Relaxed structures from a DFT study of interstitial Cu near the interface of amorphous HfO2 on amorphous InGaZn4O7

They can include metastable forms and reference structures, such as a clean host or a free molecule. Learned potentials proposed many of the starting structures, and made any amorphous part.

A periodic cell (CuGa11Hf40In11O157Zn44, charge +2, net moment 1 μB), relaxed in r2SCAN:
264
Lattice="11 0 0 0 11 0 0 0 26.5684" pbc="T T T"
Cu 6.321 7.446 0.136
O 4.556 8.47 0.118
O 10.828 7.038 0.592
O 2.927 6.463 0.695
In 1.493 2.493 0.844
O 6.828 9.04 0.9
O 9.738 9.514 0.886
Zn 0.196 10.778 1.062
Zn 8.254 5.964 1.235
O 6.247 5.458 1.286
Zn 5.863 1.766 1.432
O 1.909 9.92 1.444
O 1.245 4.449 1.498
Zn 2.928 8.338 1.513
O 5.17 10.938 1.511
In 8.039 10.567 1.599
O 10.833 1.597 1.987
Zn 4.478 5.979 1.995
Zn 3.337 0.041 2.173
Zn 10.176 8.019 2.235
O 7.774 1.512 2.302
O 2.601 1.829 2.494
O 5.296 3.239 2.529
O 8.831 4.251 2.478
Zn 5.642 9.11 2.555
Ga 9.288 2.452 2.684
O 8.525 7.119 2.718
Zn 6.803 4.296 2.85
O 4.314 7.782 2.873
Zn 1.511 5.202 3.217
O 3.49 5.415 3.62
O 7.12 9.985 3.582
Zn 0.948 1.893 3.703
O 0.169 6.525 3.682
In 3.708 3.185 3.784
O 10.275 9.213 3.935
O 4.019 10.604 4.016
In 9.078 5.767 4.197
Zn 5.817 0.256 4.378
O 9.931 1.978 4.448
O 1.716 3.55 4.447
O 2.233 8.387 4.538
Ga 3.634 7.036 4.642
Zn 10.186 0.023 4.718
O 7.168 4.845 4.673
Zn 8.259 8.904 4.729
Ga 0.449 7.987 4.771
O 5.063 2.078 5.035
O 1.272 0.338 5.084
Ga 2.758 10.062 5.171
Zn 6.395 3.354 5.567
O 8.285 7.248 5.689
O 5.09 7.398 5.706
Zn 1.069 4.74 5.922
O 10.067 4.999 5.889
Zn 9.585 3.1 6.124
Zn 6.548 6.16 6.146
O 8.928 10.409 6.088
O 2.429 6.134 6.236
O 6.052 10.852 6.365
Ga 1.207 1.4 6.64
O 0.123 7.96 6.571
O 7.81 2.431 6.75
Zn 4.707 1.297 6.773
Zn 5.371 8.997 6.758
O 0.486 3.046 6.915
O 5.366 4.527 6.888
O 3.317 9.514 6.88
Ga 7.719 0.523 6.953
O 2.875 1.149 7.378
In 9.479 6.627 7.365
Zn 10.301 9.602 7.406
Zn 3.723 5.327 7.494
Zn 2.012 7.699 7.558
O 0.063 0.393 7.681
O 7.632 5.563 7.969
O 6.363 8.365 8.35
O 5.252 2.036 8.496
In 6.584 3.689 8.457
Ga 2.683 10.495 8.463
Zn 0.658 3.917 8.724
O 10.705 5.601 8.736
O 9.423 8.429 8.741
O 7.722 0.292 8.755
O 3.487 6.939 8.842
O 1.415 9.167 8.781
O 2.625 4.179 8.871
Zn 3.335 2.391 9.206
Ga 0.242 0.968 9.437
Zn 4.651 8.385 9.461
Zn 5.751 0.58 9.65
In 6.75 6.491 9.623
O 4.203 10.277 9.59
O 2.05 0.815 9.812
O 10.688 2.64 9.817
In 7.727 9.373 9.8
O 5.353 4.922 10.023
In 10.968 8.98 10.334
Zn 8.284 1.383 10.428
O 7.378 3.149 10.418
In 3.29 5.54 10.448
O 10.114 10.913 10.38
Ga 10.306 5.943 10.475
O 8.45 6.149 10.876
O 6.062 8.029 10.863
O 4.093 2.115 11.029
O 0.58 7.136 11.045
O 6.919 0.008 11.098
Zn 5.582 3.379 11.372
In 3.326 0.01 11.523
O 8.958 8.889 11.497
Zn 8.431 4.3 11.646
O 10.429 4.582 11.733
Zn 10.781 2.657 11.777
O 1.585 9.813 11.906
O 2.296 4.606 12.07
O 3.719 6.909 12.09
Zn 2.078 7.976 12.17
Zn 9.418 10.658 12.243
O 9.092 1.629 12.289
Zn 2.755 2.684 12.398
Zn 8.304 7.413 12.547
Ga 5.168 7.971 12.579
O 4.705 9.762 12.582
Zn 6.377 10.794 12.941
O 1.024 1.842 12.975
Zn 0.579 5.457 13.079
O 5.144 4.027 13.166
O 3.705 0.966 13.448
O 6.55 7.038 13.411
O 8.183 4.124 13.568
Zn 3.492 5.141 13.602
Zn 1.04 10.892 13.688
O 6.539 1.627 13.776
O 1.383 7.137 13.764
Ga 8.267 2.29 13.854
O 9.543 6.681 13.882
O 10.208 9.995 13.873
Zn 6.481 5.102 13.972
Zn 10.74 8.143 14.312
O 7.155 9.594 14.278
O 2.957 3.231 14.405
O 10.936 4.286 14.642
Zn 4.072 10.28 14.59
Hf 4.805 2.245 14.672
O 4.513 8.22 14.71
O 2.176 9.748 14.875
Hf 1.141 2.711 14.987
O 9.299 1.535 15.177
Hf 9.277 5.271 15.334
O 3.104 5.776 15.423
Hf 2.57 7.732 15.4
Hf 8.733 10.341 15.361
Hf 6.502 7.851 15.514
O 0.967 0.88 15.618
O 7.256 5.905 15.613
O 4.757 0.69 16.01
O 5.114 3.778 16.033
O 0.632 7.956 16.144
O 8.458 8.356 16.108
O 8.193 3.775 16.237
O 7.524 0.464 16.549
O 10.232 10.015 16.621
O 1.84 3.322 16.823
Hf 1.296 10.279 16.856
O 5.356 6.549 17.013
O 5.861 9.09 17.009
Hf 3.392 4.643 17.09
O 9.803 6.027 17.133
Hf 8.726 2.071 17.206
O 2.886 8.762 17.184
Hf 6.585 4.711 17.361
Hf 10.075 8.04 17.439
Hf 5.83 0.055 17.654
O 1.936 0.679 18.096
O 10.245 3.509 18.062
Hf 4.45 7.913 18.176
O 10.13 1.028 18.305
O 7.231 2.847 18.323
O 2.952 6.206 18.326
Hf 0.902 2.289 18.509
O 4.87 4.251 18.496
O 0.311 9.376 18.639
O 7.666 5.829 18.758
O 8.734 8.645 18.919
O 7.466 0.249 19.015
O 4.722 9.855 18.975
O 5.074 1.469 19.213
Hf 9.554 5.089 19.173
O 2.291 3.765 19.258
O 0.276 6.824 19.353
Hf 9.341 10.59 19.553
O 5.582 7.366 19.836
Hf 4.164 3.2 20.069
Hf 1.838 5.652 20.067
Hf 7.628 7.616 20.231
Hf 7.183 1.957 20.287
O 8.625 3.607 20.378
Hf 1.034 8.738 20.362
O 0.601 1.96 20.518
O 2.723 7.544 20.642
O 2.375 10.273 20.577
Hf 4.335 10.938 20.561
O 10.918 4.642 20.739
O 8.95 1.086 20.855
O 8.952 6.368 20.938
O 10.855 10.311 21.048
O 5.877 3.387 21.106
O 3.315 1.638 21.187
O 3.564 4.99 21.209
O 8.338 9.48 21.317
O 6.14 0.492 21.437
Hf 9.985 2.702 21.556
Hf 4.639 7.345 21.661
Hf 1.562 0.689 21.827
O 4.695 9.393 21.9
O 6.694 7.926 22.122
O 10.899 7.955 22.08
O 1.362 5.913 22.336
Hf 10.207 5.841 22.433
O 7.846 2.504 22.69
O 5.719 5.863 22.731
Hf 6.618 9.992 22.67
Hf 9.879 9.849 22.837
O 1.704 3.197 22.938
O 10.816 1.089 22.963
Hf 6.51 4.011 22.953
O 1.588 9.691 23.016
Hf 2.903 4.639 23.129
O 10.286 3.895 23.202
O 8.268 5.446 23.439
O 3.505 7.198 23.367
Hf 1.47 7.692 23.462
O 4.595 3.463 23.636
O 8.274 10.844 23.578
O 2.356 0.948 23.782
O 8.787 8.216 23.852
Hf 7.088 7.029 23.977
O 5.717 0.598 24.251
Hf 0.509 2.434 24.485
O 10.94 6.712 24.528
O 6.113 8.898 24.492
Hf 7.752 1.485 24.632
Hf 4.027 1.848 24.817
O 10.774 9.601 24.758
Zn 9.113 4.102 24.868
O 2.421 5.581 24.904
O 7.141 3.557 24.973
Hf 1.826 10.406 25.008
O 9.528 2.074 25.121
O 2.168 8.384 25.296
O 5.614 6.168 25.352
Hf 3.779 7.081 25.449
O 2.363 2.876 25.568
Hf 9.812 8.085 25.666
O 10.94 4.087 25.752
O 3.66 10.96 25.758
O 0.808 0.848 26.048
O 8.131 6.866 26.037
Hf 5.582 10.241 26.029
O 7.284 0.416 26.333
Zn 5.872 4.283 26.29
O 5.04 2.535 26.383
Hf 1.03 5.607 26.438

A periodic cell (CuGa11Hf40In11O157Zn44, charge +3), relaxed in r2SCAN:
264
Lattice="11 0 0 0 11 0 0 0 26.5684" pbc="T T T"
O 4.443 8.578 0.166
O 10.719 6.888 0.636
O 2.928 6.472 0.668
In 1.523 2.507 0.829
Cu 6.828 7.176 0.949
O 6.849 8.956 0.915
O 9.729 9.498 0.905
Zn 9.134 5.679 1.083
Zn 0.183 10.789 1.057
O 6.201 5.486 1.282
Zn 5.888 1.799 1.407
O 1.256 4.467 1.461
Zn 2.908 8.366 1.484
O 1.88 9.948 1.5
O 5.24 10.933 1.525
In 8.007 10.567 1.605
O 10.883 1.587 1.997
Zn 4.387 5.982 1.961
Zn 3.356 0.053 2.129
O 7.795 1.525 2.286
Zn 10.078 8.075 2.267
O 8.941 4.22 2.412
O 2.666 1.854 2.466
O 5.371 3.299 2.522
O 8.44 6.963 2.47
Zn 5.54 9.184 2.638
Ga 9.335 2.412 2.683
Zn 6.902 4.372 2.753
O 4.298 7.769 2.873
Zn 1.453 5.209 3.193
O 3.445 5.425 3.598
O 0.088 6.569 3.621
O 7.105 9.993 3.588
Zn 0.998 1.883 3.689
In 3.732 3.238 3.749
O 10.219 9.219 3.947
O 4.052 10.557 3.974
In 9.032 5.83 4.186
Zn 5.821 0.302 4.383
O 9.942 1.98 4.449
O 1.712 3.563 4.41
O 2.209 8.39 4.517
O 7.177 4.856 4.614
Ga 3.615 7.033 4.646
Zn 10.2 0.038 4.736
Ga 0.427 8.002 4.757
Zn 8.212 9.009 4.849
O 5.055 2.099 5.002
O 1.289 0.347 5.064
Ga 2.767 10.06 5.139
Zn 6.406 3.373 5.529
O 8.268 7.275 5.644
O 5.086 7.416 5.688
O 10.06 5.031 5.848
Zn 1.071 4.747 5.902
Zn 9.588 3.13 6.106
Zn 6.527 6.169 6.141
O 8.934 10.441 6.111
O 2.433 6.144 6.207
O 6.059 10.879 6.353
Ga 1.213 1.423 6.625
O 0.112 7.958 6.553
O 7.808 2.463 6.727
Zn 4.709 1.329 6.76
O 5.364 4.535 6.848
Zn 5.357 9.015 6.76
O 0.491 3.074 6.89
O 3.319 9.53 6.852
Ga 7.718 0.562 6.964
O 2.878 1.164 7.356
In 9.472 6.644 7.355
Zn 10.351 9.614 7.436
Zn 3.723 5.335 7.489
Zn 2.008 7.706 7.55
O 0.051 0.435 7.657
O 7.617 5.593 7.934
O 6.363 8.384 8.337
In 6.576 3.71 8.443
Ga 2.682 10.511 8.442
O 5.25 2.054 8.482
Zn 0.66 3.929 8.713
O 10.694 5.605 8.716
O 9.418 8.437 8.726
O 1.379 9.201 8.727
O 7.716 0.321 8.758
O 3.475 6.956 8.822
O 2.627 4.194 8.853
Zn 3.33 2.404 9.204
Ga 0.239 0.983 9.425
Zn 4.653 8.391 9.456
In 6.758 6.506 9.618
O 4.195 10.283 9.572
Zn 5.738 0.601 9.653
O 2.05 0.825 9.791
O 10.699 2.657 9.812
In 7.73 9.393 9.794
O 5.35 4.939 9.993
In 10.975 8.989 10.338
Zn 8.27 1.402 10.433
O 7.375 3.173 10.406
In 3.282 5.555 10.44
O 10.116 10.919 10.361
Ga 10.314 5.95 10.462
O 8.457 6.158 10.862
O 6.064 8.043 10.854
O 4.099 2.117 11.018
O 0.605 7.138 11.007
O 6.911 0.017 11.092
Zn 5.581 3.399 11.361
In 3.324 0.012 11.512
O 8.966 8.898 11.488
Zn 8.436 4.314 11.644
O 10.435 4.594 11.726
Zn 10.79 2.667 11.774
O 1.583 9.815 11.887
O 2.305 4.604 12.063
O 3.722 6.918 12.072
Zn 2.08 7.979 12.166
Zn 9.431 10.668 12.236
O 9.096 1.637 12.277
Zn 2.763 2.683 12.4
Zn 8.311 7.422 12.543
Ga 5.171 7.975 12.577
O 4.706 9.769 12.576
Zn 6.384 10.794 12.939
O 1.026 1.845 12.976
Zn 0.58 5.455 13.083
O 5.147 4.031 13.157
O 3.7 0.969 13.438
O 6.556 7.039 13.401
O 8.189 4.127 13.564
Zn 3.495 5.138 13.6
Zn 1.042 10.9 13.693
O 6.543 1.628 13.771
Ga 8.271 2.292 13.846
O 1.384 7.137 13.754
O 9.546 6.683 13.877
O 10.214 9.998 13.868
Zn 6.487 5.103 13.967
Zn 10.742 8.144 14.311
O 7.16 9.592 14.275
O 2.963 3.228 14.402
O 10.94 4.286 14.644
Zn 4.075 10.278 14.58
Hf 4.813 2.244 14.672
O 4.517 8.219 14.696
O 2.179 9.749 14.869
Hf 1.147 2.712 14.994
O 9.3 1.531 15.168
Hf 9.282 5.276 15.335
O 3.107 5.776 15.419
Hf 2.571 7.732 15.393
Hf 8.738 10.34 15.359
Hf 6.507 7.849 15.509
O 0.971 0.881 15.627
O 7.259 5.904 15.61
O 4.764 0.68 15.997
O 5.119 3.773 16.027
O 0.633 7.954 16.141
O 8.46 8.354 16.11
O 8.202 3.777 16.237
O 7.534 0.457 16.555
O 10.235 10.014 16.626
O 1.853 3.32 16.829
Hf 1.301 10.272 16.859
O 5.353 6.535 17.012
O 5.864 9.08 17.007
Hf 3.401 4.647 17.088
O 9.808 6.025 17.14
Hf 8.737 2.071 17.196
O 2.891 8.749 17.176
Hf 6.59 4.703 17.361
Hf 10.073 8.039 17.438
Hf 5.833 0.044 17.65
O 1.938 0.669 18.105
O 10.253 3.502 18.063
Hf 4.457 7.906 18.176
O 10.126 1.021 18.312
O 7.232 2.82 18.312
O 2.958 6.196 18.343
Hf 0.907 2.281 18.516
O 4.873 4.237 18.495
O 0.322 9.362 18.644
O 7.668 5.807 18.763
O 8.748 8.622 18.943
O 7.46 0.209 19.025
O 4.706 9.852 18.962
O 5.084 1.456 19.218
Hf 9.554 5.077 19.175
O 2.289 3.748 19.276
O 0.281 6.812 19.384
Hf 9.344 10.578 19.55
O 5.594 7.373 19.842
Hf 4.167 3.182 20.065
Hf 1.845 5.639 20.078
Hf 7.18 1.928 20.276
Hf 7.631 7.604 20.261
O 8.624 3.579 20.371
Hf 1.025 8.717 20.375
O 0.59 1.937 20.524
O 2.373 10.252 20.607
Hf 4.337 10.92 20.561
O 2.714 7.527 20.671
O 10.913 4.625 20.754
O 8.944 1.059 20.864
O 8.949 6.337 20.951
O 5.883 3.363 21.101
O 10.845 10.288 21.059
O 3.315 1.623 21.186
O 3.571 4.976 21.226
O 8.33 9.445 21.346
O 6.146 0.468 21.448
Hf 9.973 2.683 21.557
Hf 4.644 7.311 21.67
Hf 1.565 0.684 21.835
O 4.719 9.373 21.874
O 10.888 7.933 22.125
O 6.696 7.877 22.17
Hf 10.218 5.825 22.426
O 1.376 5.89 22.351
O 7.862 2.49 22.704
O 5.694 5.825 22.747
Hf 6.608 9.949 22.668
Hf 9.882 9.848 22.85
O 1.685 3.162 22.924
Hf 6.498 3.985 22.944
O 10.809 1.065 22.983
Hf 2.902 4.59 23.135
O 1.55 9.682 23.051
O 10.282 3.877 23.212
O 3.554 7.336 23.396
O 8.266 5.451 23.471
Hf 1.513 7.67 23.477
O 4.592 3.412 23.62
O 8.259 10.822 23.582
O 2.367 0.93 23.794
O 8.736 8.216 23.949
Hf 7.029 6.985 24.072
O 5.694 0.571 24.273
Hf 0.484 2.431 24.485
O 6.035 8.836 24.52
Hf 7.743 1.456 24.633
O 10.958 6.713 24.568
Hf 4.022 1.824 24.824
Zn 9.079 4.087 24.84
O 2.467 5.649 24.845
O 10.731 9.639 24.802
O 7.115 3.518 24.968
Hf 1.808 10.393 25.024
O 9.51 2.072 25.145
O 2.092 8.369 25.341
O 5.577 6.108 25.35
O 2.346 2.926 25.535
Hf 3.88 7.168 25.468
Hf 9.812 8.086 25.646
O 10.91 4.113 25.766
O 3.638 10.982 25.804
Hf 5.55 10.183 26.018
O 0.812 0.868 26.057
O 8.153 6.76 26.112
Zn 5.816 4.316 26.21
O 7.273 0.357 26.333
O 5.008 2.563 26.404
Hf 1.089 5.617 26.361

A periodic cell (CuGa11Hf40In11O157Zn44, charge +3), relaxed in r2SCAN:
264
Lattice="11 0 0 0 11 0 0 0 26.5684" pbc="T T T"
Cu 6.326 7.535 0.024
O 4.674 8.406 0.092
O 10.774 7.027 0.595
O 2.893 6.503 0.717
In 1.492 2.489 0.853
O 6.825 8.978 0.917
O 9.724 9.518 0.897
Zn 0.19 10.78 1.067
O 6.234 5.448 1.288
Zn 8.201 5.985 1.289
O 1.915 9.908 1.419
Zn 5.852 1.75 1.463
O 1.239 4.446 1.498
O 5.198 10.902 1.488
Zn 2.837 8.293 1.636
In 8.036 10.568 1.613
O 10.829 1.595 1.987
Zn 4.48 5.972 2.011
Zn 3.349 0.032 2.15
Zn 10.162 8.01 2.248
O 7.767 1.517 2.299
O 2.608 1.81 2.491
O 5.283 3.238 2.525
O 8.819 4.252 2.484
Zn 5.604 9.114 2.596
Ga 9.287 2.454 2.692
O 8.504 7.136 2.757
Zn 6.797 4.274 2.871
O 4.301 7.765 2.87
Zn 1.498 5.191 3.223
O 3.482 5.403 3.618
O 7.123 9.977 3.557
Zn 0.947 1.879 3.704
O 0.162 6.526 3.671
In 3.703 3.178 3.793
O 10.28 9.213 3.931
O 4.042 10.564 3.984
In 9.072 5.762 4.215
Zn 5.825 0.258 4.387
O 9.932 1.973 4.448
O 1.71 3.54 4.439
O 2.232 8.379 4.504
Zn 10.193 0.019 4.728
O 7.163 4.839 4.68
Ga 3.614 7.001 4.68
Zn 8.267 8.892 4.723
Ga 0.449 7.983 4.771
O 5.063 2.069 5.03
O 1.287 0.331 5.073
Ga 2.77 10.05 5.154
Zn 6.396 3.346 5.582
O 8.286 7.243 5.697
O 5.096 7.394 5.691
Zn 1.073 4.731 5.925
O 10.074 4.994 5.892
Zn 9.59 3.094 6.134
O 8.926 10.395 6.079
O 2.442 6.131 6.219
Zn 6.547 6.156 6.158
O 6.058 10.844 6.353
Ga 1.215 1.394 6.634
O 0.134 7.952 6.569
O 7.815 2.422 6.744
Zn 4.716 1.291 6.777
Zn 5.372 8.988 6.757
Ga 7.726 0.514 6.95
O 0.497 3.043 6.911
O 5.361 4.52 6.887
O 3.318 9.505 6.863
O 2.881 1.14 7.367
In 9.479 6.626 7.372
Zn 10.312 9.597 7.409
Zn 3.723 5.319 7.506
Zn 2.009 7.698 7.567
O 0.052 0.4 7.665
O 7.63 5.558 7.967
O 6.363 8.358 8.344
O 5.252 2.033 8.495
In 6.58 3.689 8.464
Ga 2.686 10.494 8.454
O 7.719 0.287 8.75
Zn 0.657 3.913 8.725
O 10.712 5.6 8.733
O 9.426 8.426 8.737
O 3.48 6.939 8.835
O 1.405 9.178 8.767
O 2.624 4.179 8.868
Zn 3.334 2.39 9.206
Ga 0.24 0.967 9.425
Zn 4.652 8.382 9.455
Zn 5.752 0.576 9.65
In 6.752 6.488 9.623
O 4.202 10.274 9.581
O 2.049 0.818 9.799
O 10.685 2.638 9.813
In 7.73 9.371 9.795
O 5.349 4.923 10.02
In 10.97 8.982 10.335
Zn 8.287 1.384 10.42
O 7.377 3.149 10.419
In 3.286 5.542 10.449
O 10.112 10.914 10.369
Ga 10.312 5.945 10.473
O 8.454 6.149 10.872
O 6.064 8.031 10.857
O 4.091 2.114 11.027
O 0.59 7.137 11.035
O 6.924 0.007 11.094
Zn 5.582 3.378 11.373
In 3.324 0.014 11.516
O 8.962 8.89 11.493
Zn 8.437 4.3 11.642
O 10.434 4.583 11.731
Zn 10.787 2.656 11.773
O 1.583 9.819 11.901
O 2.298 4.607 12.073
O 3.719 6.912 12.086
Zn 2.081 7.981 12.163
Zn 9.415 10.662 12.234
O 9.096 1.633 12.282
Zn 2.759 2.687 12.401
Zn 8.303 7.413 12.539
Ga 5.168 7.976 12.567
O 4.701 9.766 12.575
Zn 6.374 10.798 12.933
O 1.027 1.848 12.982
Zn 0.585 5.459 13.075
O 5.146 4.028 13.166
O 3.708 0.974 13.447
O 6.547 7.045 13.405
O 8.189 4.13 13.567
Zn 3.498 5.148 13.599
Zn 1.037 10.902 13.683
O 6.541 1.63 13.771
Ga 8.268 2.294 13.843
O 1.38 7.145 13.757
O 9.539 6.689 13.879
O 10.206 10.006 13.869
Zn 6.486 5.108 13.962
Zn 10.735 8.152 14.296
O 7.147 9.6 14.277
O 2.964 3.239 14.413
O 10.942 4.296 14.645
Zn 4.07 10.286 14.584
Hf 4.809 2.247 14.668
O 4.507 8.23 14.71
O 2.17 9.765 14.876
Hf 1.147 2.721 14.988
O 9.291 1.541 15.173
Hf 9.279 5.279 15.327
O 3.105 5.788 15.421
Hf 2.562 7.743 15.388
Hf 8.728 10.352 15.351
Hf 6.5 7.858 15.5
O 0.958 0.898 15.634
O 7.255 5.912 15.607
O 4.757 0.695 16.01
O 5.123 3.785 16.034
O 0.624 7.97 16.135
O 8.453 8.364 16.101
O 8.197 3.786 16.241
O 7.523 0.47 16.552
O 10.221 10.03 16.621
O 1.847 3.331 16.831
Hf 1.287 10.285 16.85
O 5.352 6.544 17.011
O 5.86 9.09 17.006
Hf 3.4 4.652 17.079
O 9.798 6.034 17.136
Hf 8.731 2.076 17.195
O 2.877 8.76 17.182
Hf 6.582 4.715 17.347
Hf 10.063 8.051 17.421
Hf 5.828 0.055 17.647
O 1.936 0.673 18.105
O 10.249 3.515 18.067
Hf 4.448 7.92 18.16
O 10.128 1.037 18.309
O 7.235 2.853 18.321
O 2.949 6.204 18.334
Hf 0.909 2.289 18.503
O 4.872 4.255 18.497
O 0.301 9.375 18.632
O 7.667 5.849 18.768
O 8.728 8.646 18.919
O 7.462 0.247 19.018
O 4.725 9.852 18.977
O 5.076 1.472 19.214
Hf 9.564 5.091 19.167
O 2.29 3.758 19.274
O 0.278 6.82 19.366
Hf 9.336 10.595 19.546
O 5.558 7.35 19.833
Hf 4.167 3.202 20.064
Hf 1.846 5.652 20.058
Hf 7.617 7.577 20.183
Hf 7.182 1.965 20.269
Hf 1.028 8.738 20.35
O 8.621 3.612 20.386
O 0.602 1.96 20.519
O 2.38 10.267 20.587
Hf 4.337 10.939 20.559
O 10.917 4.641 20.741
O 2.712 7.544 20.667
O 8.942 1.091 20.857
O 8.946 6.364 20.948
O 10.859 10.317 21.038
O 5.877 3.386 21.119
O 3.319 1.638 21.19
O 3.568 4.996 21.216
O 8.354 9.491 21.331
O 6.141 0.5 21.436
Hf 9.987 2.701 21.548
Hf 4.627 7.352 21.654
Hf 1.567 0.694 21.821
O 4.702 9.388 21.905
O 6.7 7.921 22.087
O 10.899 7.956 22.078
Hf 10.212 5.834 22.423
O 1.353 5.908 22.354
Hf 6.655 9.993 22.629
O 7.851 2.509 22.722
O 5.721 5.868 22.763
Hf 9.899 9.861 22.825
O 1.708 3.188 22.942
O 10.82 1.08 22.969
Hf 6.504 4.005 22.963
O 1.561 9.699 23.024
Hf 2.895 4.641 23.125
O 10.288 3.889 23.2
O 3.494 7.159 23.375
O 8.28 5.451 23.475
Hf 1.464 7.699 23.451
O 8.287 10.842 23.582
O 4.594 3.478 23.656
O 2.366 0.942 23.786
Hf 7.101 7.05 23.916
O 8.81 8.207 23.851
O 5.723 0.627 24.267
Hf 0.508 2.43 24.486
O 6.168 8.933 24.473
Hf 7.763 1.482 24.626
O 10.959 6.732 24.552
Hf 4.019 1.861 24.819
O 10.783 9.606 24.785
Zn 9.112 4.089 24.863
O 2.429 5.537 24.942
O 7.134 3.564 24.995
Hf 1.83 10.412 25.013
O 9.532 2.071 25.133
O 2.21 8.393 25.289
O 5.658 6.268 25.375
Hf 3.734 7.052 25.453
O 2.358 2.864 25.577
O 10.93 4.088 25.747
Hf 9.812 8.114 25.666
O 3.67 10.948 25.762
Hf 5.595 10.278 25.987
O 0.811 0.845 26.056
O 8.046 6.963 26.106
O 7.309 0.376 26.332
O 5.038 2.504 26.403
Zn 5.913 4.228 26.359
Hf 0.998 5.603 26.446
